First-principles data

HSE06 predicts that Hf on Si's site near the interface of HfO2 on Si(001) (1.3 Å into the Si from interface 2, the lower (001) face of Si against HfO2, at a site bonded to 4 Si) (remark: one site in one model) has a net spin moment, q = 0 of 0.00 μB, a nearest-neighbor distance of the Hf atom, to O, charge state 0 of 2.092 Å and a q_IAO(Hf), charge state 0 of 0.76 e.